Simulation summary

Q: What does DD-PBE0 on HSE06 geometries give for interstitial Ni in monoclinic HfO2 (P21/c) (charge +1, spin 1/2, about Ci symmetry, nucleus: Hf with 7 O at 2.04 to 2.25 Å, 3.78 Å from the atom with the most spin, mean of 2 alike) (remark: hardly checked against measurements for such a metal; the isotropic part lacks core polarization)?
A: The Hf-177 isotropic HFCC is 1.31 MHz and the ¹⁷⁷Hf anisotropic hyperfine parameter b (A∥ = a + 2b) is 0.33 MHz.